DFT-r2SCAN predicts that V2W (P-3m1, trigonal) has an E_f of -0.1 eV per atom.